Calculated properties

We ran r²SCAN on HSE06 geometries on Na on Ga's site in zinc-blende GaAs [F-43m] (charge -1, spin 1/2, about C3v symmetry) and found that its net unpaired spin on all arsenic atoms combined is 0.88 electrons, its net unpaired spin on all gallium atoms combined is 0.06 electrons and its net unpaired spin on all sodium atoms combined is 0.06 electrons.